Computed values

Within r2SCAN+rVV10, Ba6Zn2O (P21/c) is found to have a volumetric mass density of 4.65 g/cm3, an energy above the lowest-energy combination of other phases of 48 meV/atom, a cohesive energy per atom of 2.85 eV atom⁻¹ and a N(EF) of 0.81 per eV per atom.

Within r2SCAN+rVV10, a (001)-oriented KRe2O4F7 surface (P2/c) is found to have a specific surface energy of 0.15 J/m^2.

Zr2RuGa3 (P63/mmc) was studied in DFT (r2SCAN), where its volumetric mass density equals 8.17 g/cm3, its energy above the lowest-energy combination of other phases equals 27 meV/atom, its cohesive energy per atom equals 5.01 eV atom⁻¹ and its N(EF) equals 0.53 per eV per atom.

Within DFT (r2SCAN), a (011)-oriented Li5YS4 surface (Immm) is found to have a specific surface energy of 0.34 J/m^2.

Within r2SCAN+rVV10, BaC2O2N4·3H2O (P21/c) is found to have a bulk modulus B of 33 GPa.

Hf3Co (Cmcm) was studied in DFT (PBEsol), where its E_f equals -0.23 eV atom⁻¹.

ZrNi4As2 (P42/mnm) (compare: elements) was studied in RPBE, where its V0 (RPBE) equals 13.82 Å^3/atom, its formation energy computed using the RPBE functional equals -0.502 eV atom⁻¹ and its largest magnetic moment on any atom in GGA-RPBE equals 0.00 μB.

G-phase Zr6Ni16Si7 was studied in DFT (r2SCAN), where its modulus of elasticity in shear equals 109 GPa and its elastic modulus equals 278 GPa.